Sc-doped wurtzite GaN with Sc on 37.5% of cation sites, stress-free, one quasi-random Ga30Sc18N48 cell, single domain
functional: DFT (r2SCAN)
remark: not checked against measurements
e<sub>33</sub>: 1.72 C/m2
e<sub>31</sub>: -0.52 C/m2
e<sub>15</sub>: -0.23 C/m2
effective thin-film piezoelectric coefficient e<sub>31</sub>,f: -1.49 C/m2